Simulation summary

compound, symmetry, theory, density [g/cm³], cohesive energy [eV/atom], states at Fermi level [per eV per atom]
Li2CaAg, "Fm-3m, cubic", r2SCAN meta-GGA, 3.17, 2.08, 0.59